At the HSE06 hybrid DFT level, Fr3HBrF [C2/m] shows a mean F–neighbor distance (6 nearest neighbors) of 3.302 angstrom and a mean Br–neighbor distance (6 nearest neighbors) of 3.641 angstrom.